compound & space group & case & theory & result \\
\hline
Al$_2$O$_4$Pt$_5$ (01$\bar{1}$2) surface & R$\bar{3}$m & - & r2SCAN & work function 5.2 eV \\
BeNb$_2$O$_8$Si & I$\bar{4}$m2 & - & HSE06 & net magnetization 0.0 μB/atom \\
SrLaAlGeO6 & F-43m & - & HSE06 & computed smallest direct gap 5.22 eV \\
MgO$_{15}$Zr$_7$ & P$\bar{1}$ & - & r2SCAN & formation enthalpy -3.6 eV atom⁻¹ \\
O$_4$PtSn & I4$_1$md & temperature: 300 & Boltzmann equation in the hybrid HSE06 & average lattice thermal conductivity at 300 K (HSE06) 35.5 W/(m·K); κ$_L$ along the lowest-κ direction at 300 K (HSE06, BTE) 29.27 W/(m·K); anisotropy factor κ$_{lat}$(max)/κ$_{lat}$(min) at T = 300 K from the BTE with the HSE06 hybrid functional 1.64; mode-averaged relative phonon linewidth ⟨Γ/ω⟩ (HSE06 + BTE, 300 K) 0.51 %; off-diagonal fraction κ$_{OD}$/κ$_L$ at 300 K from phonon Boltzmann transport at the HSE06 level 1.24 % \\
Al$_3$Be$_2$Mn$_2$Rh$_5$Se$_{16}$ & P2/m & - & HSE06 & computed smallest direct gap 1.41 eV \\
K2Cd2Te3 & P41212 & - & r2SCAN+rVV10 & crystallographic density D$_x$ 4.62 g cm⁻³; energy above the lowest-energy combination of other phases 29 meV/atom; cohesive energy (E$_{coh}$) 2.57 eV atom⁻¹ \\
ordered CdSb$_{0.25}$P$_{0.75}$ (100) surface & P2$_1$ & - & r2SCAN+rVV10 & E$_{surf}$ 0.7 J/m2 \\
CaPbSnTe$_3$ & Imm2 & temperature: 600, bands: hse06, carriers: holes, doping: 19 & phonons at Γ and the response to a field (r2SCAN+rVV10) & effective polar-optical-phonon (POP) energy 15 meV \\
Pd2Cu2H3 & Cmmm & - & PBEsol & shear modulus 47 GPa; Young modulus 130 GPa \\
AlBaO$_6$TiY & Cm & - & r2SCAN & crystallographic density D$_x$ 5.74 g cm⁻³; energy above the lowest-energy combination of other phases 85 meV/atom; cohesive energy (E$_{coh}$) 6.59 eV atom⁻¹ \\
O$_5$V$_2$ & P4/n & temperature: 900, carriers: electrons, doping: 19 & AMSET, without screening, in r2SCAN with spin-orbit coupling & AMSET-calculated electron mobility μ$_e$ at 900 K 3 cm²/Vs; S (AMSET, n$_e$ = 10¹⁹ cm⁻³, T = 900 K) -499 μV/K; (S²σ)_max (n-type, T = 900 K, AMSET) 5.2 μW/(cm K²) \\